DFT results

1. low-density non-crystalline InGaZnO4 (mass density 5.24 g/cm³), Ga atom (bonded to 4 O; 3.85 Å from the defect) at an O vacancy (charge 0; the missing O was bonded to 2 Ga and 1 Zn; nearest metals Ga at 1.6 Å, Ga at 1.7 Å, Zn at 2.6 Å, Ga at 3.3 Å and Zn at 3.5 Å): r²SCAN (remark: not checked against measurements; a learned potential made the glass; with the core hole its sign may differ) initial-state chemical shift of the Ga 1s binding energy from its mean in the defect-free film 0.07 eV, initial-state chemical shift of the Ga 1s XPS binding energy from the same atom's defect-free value 0.18 eV
2. a-GaZnO (Ga:Zn = 1:5), Ga atom (bonded to 4 O; 3.27 Å from the defect) at interstitial H (charge -1; as H on metal; nearest metals Zn at 1.7 Å, Zn at 2.0 Å, Zn at 2.2 Å, Zn at 3.0 Å and Ga at 3.2 Å): r²SCAN (remark: not checked against measurements; a learned potential made the glass; usually not the lowest form at this charge; without the cell's charged background, about 0.2 eV higher per unit of positive charge; with the core hole its sign may differ) initial-state chemical shift of the Ga 1s binding energy from its mean in the defect-free film -0.51 eV, initial-state chemical shift of the Ga 1s XPS binding energy from the same atom's defect-free value -0.21 eV
3. amorphous Ga-Zn oxide (Ga:Zn = 5:1), Ga atom (bonded to 5 O; 3.12 Å from the defect) at an O vacancy holding one H (charge +1; as H on metal; the missing O was bonded to 3 Ga; nearest metals Ga at 1.8 Å, Ga at 2.0 Å, Ga at 2.0 Å, Zn at 3.2 Å and Ga at 3.4 Å): r²SCAN (remark: not checked against measurements; a learned potential made the glass; includes a lasting rearrangement of the glass; without the cell's charged background, about 0.2 eV higher per unit of positive charge; with the core hole its sign may differ) initial-state chemical shift of the Ga 1s binding energy from its mean in the defect-free film -0.46 eV, initial-state chemical shift of the Ga 1s XPS binding energy from the same atom's defect-free value -0.48 eV
4. amorphous In-Ga-Zn oxide (In:Ga:Zn = 1:4:1), Ga atom (bonded to 4 O; to 5 O without the defect; 3.57 Å from the defect) at an O vacancy (charge +2; the missing O was bonded to 1 In and 2 Ga; nearest metals Ga at 1.7 Å, Ga at 2.1 Å, In at 2.8 Å, Zn at 3.0 Å and Ga at 3.4 Å): r²SCAN (remark: not checked against measurements; a learned potential made the glass; without the cell's charged background, about 0.2 eV higher per unit of positive charge; with the core hole its sign may differ) initial-state chemical shift of the Ga 1s binding energy from its mean in the defect-free film 0.05 eV, initial-state chemical shift of the Ga 1s XPS binding energy from the same atom's defect-free value 0.20 eV
5. amorphous In-Ga-Zn oxide (In:Ga:Zn = 3:1:2), Ga atom (bonded to 5 O; to 4 O without the defect; 2.45 Å from the defect) at an O vacancy holding two H (charge +2; as one H on metal and a hydroxyl; the missing O was bonded to 2 In and 1 Ga; nearest metals In at 2.1 Å, In at 2.4 Å, Ga at 2.4 Å, Ga at 3.2 Å and Zn at 3.5 Å): r²SCAN (remark: not checked against measurements; a learned potential made the glass; without the cell's charged background, about 0.2 eV higher per unit of positive charge; with the core hole its sign may differ) initial-state chemical shift of the Ga 1s binding energy from its mean in the defect-free film -0.04 eV, initial-state chemical shift of the Ga 1s XPS binding energy from the same atom's defect-free value 0.15 eV
6. amorphous In-Ga-Zn-O (In:Ga:Zn = 4:1:1), Ga atom (bonded to 4 O; 3.92 Å from the defect) at an O vacancy holding one H (charge +1; as H on metal; the missing O was bonded to 3 In and 1 Ga; nearest metals In at 2.2 Å, In at 2.2 Å, In at 2.3 Å, Ga at 2.4 Å and In at 3.1 Å): r²SCAN (remark: not checked against measurements; a learned potential made the glass; without the cell's charged background, about 0.2 eV higher per unit of positive charge; with the core hole its sign may differ) initial-state chemical shift of the Ga 1s binding energy from its mean in the defect-free film -0.11 eV, initial-state chemical shift of the Ga 1s XPS binding energy from the same atom's defect-free value 0.06 eV
7. amorphous In-Ga-Zn-O (In:Ga:Zn = 2:3:1), Ga atom (bonded to 5 O; 3.53 Å from the defect) at an O vacancy (charge 0; the missing O was bonded to 1 In and 2 Ga; nearest metals Ga at 1.4 Å, Ga at 1.7 Å, In at 2.3 Å, Ga at 3.5 Å and Zn at 3.6 Å): r²SCAN (remark: not checked against measurements; a learned potential made the glass; with the core hole its sign may differ) initial-state chemical shift of the Ga 1s binding energy from its mean in the defect-free film -0.14 eV, initial-state chemical shift of the Ga 1s XPS binding energy from the same atom's defect-free value -0.03 eV
8. amorphous In-Ga-Zn-O (In:Ga:Zn = 1:3:2), Ga atom (bonded to 4 O; 3.19 Å from the defect) at an O vacancy (charge +2; the missing O was bonded to 1 In and 2 Ga; nearest metals Ga at 2.3 Å, In at 2.3 Å, Ga at 2.8 Å, Ga at 3.2 Å and Ga at 3.2 Å): r²SCAN (remark: not checked against measurements; a learned potential made the glass; without the cell's charged background, about 0.2 eV higher per unit of positive charge; with the core hole its sign may differ) initial-state chemical shift of the Ga 1s binding energy from its mean in the defect-free film 0.32 eV, initial-state chemical shift of the Ga 1s XPS binding energy from the same atom's defect-free value 0.11 eV
9. amorphous Ga2O3, Ga atom (neighbours O at 1.85, 1.92, 1.96, 2.04, 2.09 and 2.10 Å; nearest metal Ga at 2.82 Å; 3.77 Å from the defect) at an O vacancy (charge +2; the missing O was bonded to 3 Ga; nearest metals Ga at 1.9 Å, Ga at 2.1 Å, Ga at 2.3 Å, Ga at 3.0 Å and Ga at 3.1 Å): r²SCAN (remark: not checked against measurements; a learned potential made the glass; includes a lasting rearrangement of the glass; without the cell's charged background, about 0.2 eV higher per unit of positive charge; with the core hole its sign may differ) initial-state chemical shift of the Ga 1s binding energy from its mean in the defect-free film -0.83 eV, initial-state chemical shift of the Ga 1s XPS binding energy from the same atom's defect-free value -0.48 eV
10. amorphous In-Ga-Zn-O (In:Ga:Zn = 1:2:1), Ga atom (bonded to 4 O; 3.39 Å from the defect) at an O vacancy (charge +2; the missing O was bonded to 2 Ga and 1 Zn; nearest metals Zn at 2.1 Å, Ga at 2.7 Å, Ga at 2.9 Å, Ga at 3.3 Å and Ga at 3.3 Å): r²SCAN (remark: not checked against measurements; a learned potential made the glass; includes a lasting rearrangement of the glass; without the cell's charged background, about 0.2 eV higher per unit of positive charge; with the core hole its sign may differ) initial-state chemical shift of the Ga 1s binding energy from its mean in the defect-free film -0.13 eV, initial-state chemical shift of the Ga 1s XPS binding energy from the same atom's defect-free value -0.28 eV
11. amorphous In-Ga oxide (In:Ga = 1:1), Ga atom (bonded to 4 O; 3.32 Å from the defect) at an O vacancy holding two H (charge 0; as two H on metals; the missing O was bonded to 1 In and 2 Ga; nearest metals Ga at 1.9 Å, Ga at 2.0 Å, In at 2.2 Å, In at 3.5 Å and Ga at 3.7 Å): r²SCAN (remark: not checked against measurements; a learned potential made the glass; with the core hole its sign may differ) initial-state chemical shift of the Ga 1s binding energy from its mean in the defect-free film 0.18 eV, initial-state chemical shift of the Ga 1s XPS binding energy from the same atom's defect-free value 0.01 eV
12. amorphous In-Ga-Zn oxide (In:Ga:Zn = 4:2:3), Ga atom (bonded to 5 O; 3.70 Å from the defect) at interstitial H (charge -1; as H on metal; nearest metals In at 1.8 Å, In at 2.2 Å, Zn at 2.4 Å, In at 2.5 Å and In at 3.1 Å): r²SCAN (remark: not checked against measurements; a learned potential made the glass; usually not the lowest form at this charge; without the cell's charged background, about 0.2 eV higher per unit of positive charge; with the core hole its sign may differ) initial-state chemical shift of the Ga 1s binding energy from its mean in the defect-free film 0.24 eV, initial-state chemical shift of the Ga 1s XPS binding energy from the same atom's defect-free value -0.02 eV